Within r2SCAN+rVV10, SrCuTeF in P4/nmm, no. 129 is found to have a D<sub>calc</sub> of 6.09 g/cm3, an E<sub>hull</sub> (compound itself excluded from the hull) of -2 meV per atom and an energy of cohesion of 4.50 eV per atom.

KNaSb<sub>2</sub>S<sub>4</sub> in P1, no. 1 was studied in r2SCAN, where its D<sub>calc</sub> equals 3.18 g/cm3 and its energy of cohesion equals 3.17 eV per atom.

GaSn<sub>2</sub>Br<sub>5</sub> in P-1, no. 2 was studied in r2SCAN, where its D<sub>calc</sub> equals 4.51 g/cm3, its E<sub>hull</sub> (compound itself excluded from the hull) equals 49 meV per atom and its energy of cohesion equals 2.75 eV per atom.

Within PBEsol, Cs<sub>2</sub>NiP in P2<sub>1</sub>/m, no. 11 is found to have a D<sub>calc</sub> of 3.67 g/cm3 and an electronic DOS g(E<sub>F</sub>) of 0.78 per eV per atom.

Within r2SCAN, Mg3MoN4 in Pmn21 is found to have a D<sub>calc</sub> of 3.65 g/cm3, an E<sub>hull</sub> (compound itself excluded from the hull) of -82 meV per atom and an energy of cohesion of 4.74 eV per atom.

Within r2SCAN, LuSF in Pnma, no. 62 is found to have a D<sub>calc</sub> of 7.85 g/cm3 and an energy of cohesion of 5.94 eV per atom. When LuSF (hexagonal β, P63/mmc) is measured, the density is 6.73 g/cm³ (X-ray density).

Within r2SCAN, orthorhombic calcium metagermanate perovskite is found to have a D<sub>calc</sub> of 5.15 g/cm3, an E<sub>hull</sub> (compound itself excluded from the hull) of 65 meV per atom and an energy of cohesion of 5.37 eV per atom. As measured, it has a density of 5.17 g/cm³ (perovskite).

Within r2SCAN+rVV10, LuAgCd<sub>3</sub>Se<sub>5</sub> in P3m1, no. 156 is found to have a D<sub>calc</sub> of 6.22 g/cm3, an E<sub>hull</sub> (compound itself excluded from the hull) of 31 meV per atom and an energy of cohesion of 3.46 eV per atom.

Within r2SCAN+rVV10, CsTaSeF<sub>4</sub> in Ama2, no. 40 is found to have a D<sub>calc</sub> of 4.89 g/cm3, an E<sub>hull</sub> (compound itself excluded from the hull) of 96 meV per atom and an energy of cohesion of 5.09 eV per atom.

Within r2SCAN+rVV10, Cs<sub>2</sub>HgO in R3m, no. 160 is found to have a D<sub>calc</sub> of 6.10 g/cm3, an E<sub>hull</sub> (compound itself excluded from the hull) of 77 meV per atom and an energy of cohesion of 2.14 eV per atom.

Ba2Nb2O5 in P4/mmm was studied in r2SCAN, where its D<sub>calc</sub> equals 6.50 g/cm3, its energy of cohesion equals 6.25 eV per atom and its electronic DOS g(E<sub>F</sub>) equals 0.234 per eV per atom.

Within r2SCAN+rVV10, tetragonal AgI in P4/nmm is found to have a D<sub>calc</sub> of 6.27 g/cm3, an E<sub>hull</sub> (compound itself excluded from the hull) of -94 meV per atom and an energy of cohesion of 2.58 eV per atom. Measurements on AgI (iodyrite, P63mc) find a density of 5.68 g/cm³. Measurements on AgI (phase not stated) find a cohesive energy of 2.3 eV per atom.

Within r2SCAN, CsRu<sub>2</sub>P<sub>2</sub> in I4/mmm, no. 139 is found to have a D<sub>calc</sub> of 5.74 g/cm3, an energy of cohesion of 4.75 eV per atom and an electronic DOS g(E<sub>F</sub>) of 0.448 per eV per atom.

Within r2SCAN, RuZn<sub>3</sub> in Pm-3m, no. 221 is found to have a D<sub>calc</sub> of 9.24 g/cm3, an E<sub>hull</sub> (compound itself excluded from the hull) of -28 meV per atom, an energy of cohesion of 2.85 eV per atom and an electronic DOS g(E<sub>F</sub>) of 0.33 per eV per atom.

Ir<sub>2</sub>ZnAl in P4/mmm, no. 123 was studied in PBEsol, where its D<sub>calc</sub> equals 14.84 g/cm3 and its electronic DOS g(E<sub>F</sub>) equals 0.22 per eV per atom.

orthorhombic lanthanum yttriate was studied in r2SCAN, where its D<sub>calc</sub> equals 6.00 g/cm3, its E<sub>hull</sub> (compound itself excluded from the hull) equals 16 meV per atom and its energy of cohesion equals 7.08 eV per atom.

Within r2SCAN, PON in C2 is found to have a D<sub>calc</sub> of 2.67 g/cm3, an E<sub>hull</sub> (compound itself excluded from the hull) of 6 meV per atom and an energy of cohesion of 4.95 eV per atom.

Within r2SCAN+rVV10, Pb<sub>2</sub>BrClF<sub>2</sub> in P4/nmm, no. 129 is found to have a D<sub>calc</sub> of 7.49 g/cm3 and an energy of cohesion of 3.78 eV per atom.

MgIn2Te4 in P-42m was studied in r2SCAN+rVV10, where its D<sub>calc</sub> equals 5.16 g/cm3, its E<sub>hull</sub> (compound itself excluded from the hull) equals -7 meV per atom and its energy of cohesion equals 3.05 eV per atom. Measurements on MgIn2Te4 (β-Cu2HgI4 type, I-42m) find a density of 5.39 g/cm³.

La<sub>2</sub>Os<sub>2</sub>I in P6<sub>3</sub>/mmc, no. 194 was studied in r2SCAN+rVV10, where its D<sub>calc</sub> equals 9.09 g/cm3, its E<sub>hull</sub> (compound itself excluded from the hull) equals -40 meV per atom, its energy of cohesion equals 6.08 eV per atom and its electronic DOS g(E<sub>F</sub>) equals 1.16 per eV per atom.

Within r2SCAN, SrHg in Pm-3m, no. 221 is found to have a D<sub>calc</sub> of 7.66 g/cm3, an E<sub>hull</sub> (compound itself excluded from the hull) of -72 meV per atom, an energy of cohesion of 1.71 eV per atom and an electronic DOS g(E<sub>F</sub>) of 0.62 per eV per atom.

Within r2SCAN+rVV10, LiBiSb<sub>2</sub> in Cmmm, no. 65 is found to have a D<sub>calc</sub> of 7.23 g/cm3, an energy of cohesion of 2.62 eV per atom and an electronic DOS g(E<sub>F</sub>) of 0.406 per eV per atom.

Within r2SCAN, NaMgAlF<sub>6</sub> in R3, no. 146 is found to have a D<sub>calc</sub> of 3.02 g/cm3, an E<sub>hull</sub> (compound itself excluded from the hull) of 11 meV per atom and an energy of cohesion of 4.97 eV per atom.

inverse spinel dimagnesium titanate in Imma, no. 74 was studied in r2SCAN, where its D<sub>calc</sub> equals 3.56 g/cm3, its E<sub>hull</sub> (compound itself excluded from the hull) equals 26 meV per atom and its energy of cohesion equals 5.92 eV per atom. In the lab, Mg2TiO4 (Fd-3m) shows a density of 3.52 g/cm³ (single crystal, synthetic octahedral crystals, specific gravity).